DFT results

| Compound | Case | Theory | Remark | ¹⁷O isotropic hyperfine coupling constant [MHz] | ¹⁷O hyperfine tensor eigenvalue closest to zero [MHz] | Intermediate-magnitude principal value of the ¹⁷O hyperfine tensor [MHz] | Largest-magnitude principal value of the ¹⁷O hyperfine tensor [MHz] |
|---|---|---|---|---|---|---|---|
| amorphous Ga-Zn oxide (Ga:Zn = 1:5) | O atom (neighbours Zn at 1.91 Å (which has 3 O), Zn at 1.98 Å (4 O), Zn at 1.99 Å (4 O), Zn at 2.05 Å (4 O); 2.8 Å from the defect) at an O vacancy (charge +1; the missing O was bonded to 1 Ga and 2 Zn; nearest metals Ga at 1.7 Å, Zn at 1.9 Å, Zn at 2.0 Å, Ga at 3.1 Å and Zn at 3.2 Å) | LAK on r²SCAN geometries | not checked against measurements; a learned potential made the glass; this form is never the stable one in HSE06 | -34.4 | -23.4 | -23.6 | -56.2 |
| Ga-Zn-O in the amorphous phase (Ga:Zn at. ratio 2:1) | O atom (neighbours Ga at 1.84 Å (which has 3 O), Ga at 1.88 Å (4 O), Zn at 1.97 Å (4 O); 2.86 Å from the defect) at an O vacancy holding one H (charge 0; as H on metal; the missing O was bonded to 3 Ga; nearest metals Ga at 1.7 Å, Ga at 1.9 Å, Ga at 2.2 Å, Zn at 3.1 Å and Ga at 3.1 Å) | LAK on r²SCAN geometries | not checked against measurements; a learned potential made the glass; this form is never the stable one in HSE06 | -65.0 | -51.9 | -52.0 | -91.2 |
| a-InGaZnO4 (cooling rate 270 K/ps) | O atom (neighbours Ga at 1.91 Å (which has 3 O), Zn at 1.99 Å (4 O), Zn at 2.06 Å (5 O), Zn at 2.12 Å (5 O); 2.01 Å from the defect) at an O vacancy (charge +1; the missing O was bonded to 2 In and 1 Ga; nearest metals Ga at 1.3 Å, In at 2.3 Å, In at 3.0 Å, Zn at 3.1 Å and Zn at 3.6 Å) | HSE06 on r²SCAN geometries | not checked against measurements; a learned potential made the glass; it may ionize in a larger cell; this form is never the stable one in HSE06 | -76.0 | -63.0 | -63.0 | -101 |
| amorphous In-Ga-Zn-O (In:Ga:Zn = 1:4:1) | O atom (neighbours Ga at 1.84 Å (which has 3 O), Ga at 1.84 Å (4 O), Ga at 2.06 Å (5 O); 2.89 Å from the defect) at an O vacancy (charge +1; the missing O was bonded to 1 In and 2 Ga; nearest metals Ga at 1.5 Å, Ga at 1.8 Å, In at 2.2 Å, Ga at 3.4 Å and In at 3.4 Å) | LAK on r²SCAN geometries | not checked against measurements; a learned potential made the glass; this form is never the stable one in HSE06 | -50.0 | -40.5 | -40.8 | -68.7 |
| In-Ga-O in the amorphous phase (In:Ga at. ratio 1:5) | O atom (neighbours Ga at 1.83 Å (which has 4 O), Ga at 1.90 Å (5 O), Ga at 1.98 Å (6 O); 2.98 Å from the defect) at an O vacancy holding two H (charge +1; as H2; the missing O was bonded to 3 Ga; nearest metals Ga at 2.2 Å, Ga at 2.2 Å, Ga at 2.5 Å, In at 3.5 Å and Ga at 3.7 Å) | r²SCAN | not checked against measurements; a learned potential made the glass; it may ionize in a larger cell; this form is never the stable one in HSE06 | -51.2 | -45.5 | -45.6 | -62.6 |
| amorphous In-Ga-Zn-O (In:Ga:Zn = 2:1:2) | O atom (neighbours Ga at 1.85 Å (which has 3 O), Zn at 2.11 Å (5 O), Zn at 2.15 Å (5 O), In at 2.30 Å (5 O); 2.78 Å from the defect) at an O vacancy (charge +1; the missing O was bonded to 2 In, 1 Ga and 1 Zn; nearest metals Ga at 1.8 Å, Zn at 1.9 Å, In at 2.7 Å, In at 2.8 Å and Zn at 3.3 Å) | LAK on r²SCAN geometries | not checked against measurements; a learned potential made the glass; this form is never the stable one in HSE06 | -34.8 | -25.3 | -26.0 | -53.3 |
| amorphous Ga2O3 | O atom (neighbours Ga at 1.82 Å (which has 3 O), Ga at 1.88 Å (4 O), Ga at 2.09 Å (6 O); 3.05 Å from the defect) at interstitial H (charge 0; as a hydroxyl; nearest metals Ga at 2.1 Å, Ga at 2.4 Å, Ga at 2.6 Å, Ga at 2.9 Å and Ga at 3.4 Å) | LAK on r²SCAN geometries | not checked against measurements; a learned potential made the glass; this form is never the stable one in HSE06 | -72.0 | -57.0 | -57.0 | -102 |
| amorphous In-Ga-Zn-O (In:Ga:Zn = 1:1:4) | O atom (neighbours Ga at 1.87 Å (which has 4 O), Ga at 1.92 Å (4 O), Zn at 2.01 Å (4 O); 2.68 Å from the defect) at an O vacancy (charge +1; the missing O was bonded to 1 In, 1 Ga and 2 Zn; nearest metals Ga at 1.8 Å, Zn at 2.2 Å, In at 2.5 Å, Zn at 2.6 Å and Zn at 3.2 Å) | r²SCAN | not checked against measurements; a learned potential made the glass; this form is never the stable one in HSE06 | -122 | -110 | -110 | -147 |